Calculated properties

crystal & symmetry & system & theory & remark & result \\
\hline
Ba2Cu3O4Br2 & Fmmm & Ga substituting for Cu (site 1 of 2), 1 in 9 & SOGGA & - & D(E) averaged from about 0.4 eV below to about 0.4 eV above EF 0.183 states/eV per atom; spin polarization near EF 21.69 %; net spin magnetization integrated over the cell 1.731 μ_B; largest atomic spin magnetic moment 0.480 μ_B \\
MoCoNi2 & Cmcm & (001) surface, 8.3 Å film & TM & - & workfunction 5.17 eV \\
RhMo₅Nb₆ & C2/m & neutral Rh on the Mo site (site 2 of 3), 24-atom cell, μi = μi(pure element) & PET-OMAD-S (machine-learned potential) & - & defect formation enthalpy ΔHf -0.56 eV \\
MgCdCu3Si & P63mc & - & MACE-MPA-0 (machine-learned potential) & - & volume 14.7 Å3/atom \\
Fe₂BiScO₆ & Amm2 & neutral Sc on the Fe site, 30-atom supercell & DFT-r2SCAN & not the ground state & net spin magnetization integrated over the cell 25 μ_B; largest atomic spin magnetic moment 3.827 μ_B \\
PtIrSi₄ & Fddd & Sb substituting for Si, sublattice concentration 1/16 & BLYP & doubtful: it includes the strain energy of another functional's geometry & substitutional energy 1.15 eV \\
Sc₅Ge₂Te₂ & Cmce & neutral Sc vacancy (14-fold site), 36-atom cell, μi = μi(pure element) & DFT-r2SCAN & - & defect formation enthalpy ΔHf 1.41 eV \\
HfSn2GeO8 & Cmmm & neutral Sn vacancy, 24-atom cell & TM & - & calculated maximum bandgap in the neighbourhood of the Fermi energy 1.073 eV; calculated energy separation between the highest filled and lowest empty states 0.000 eV \\
YMnGeO5 & P-1 & - & DD-RSH-CAM & - & calculated maximum bandgap in the neighbourhood of the Fermi energy 5.237 eV; calculated energy separation between the highest filled and lowest empty states 5.237 eV; largest atomic spin magnetic moment 3.561 μ_B \\
USbBi & P4/nmm & Ag substituting for Bi, sublattice concentration 1/8 & DFT-PBEsol & - & D(E) averaged from about 0.4 eV below to about 0.4 eV above EF 2.240 states/eV per atom; net spin magnetization integrated over the cell 0.001 μ_B; largest atomic spin magnetic moment 1.947 μ_B \\
Ir₂TaScCa & I4̄m2 & (100) surface plane, 6.5 Å thick & r2SCAN+rVV10 & - & surface energy per unit area 1.88 J/m² \\
Pb7SSe4Te2 & Fmm2 & In substituting for Pb (site 3 of 7), 1 in 14 & DFT-HSE06 & doubtful & net spin magnetization integrated over the cell 0.000 μ_B; largest atomic spin magnetic moment 0.000 μ_B \\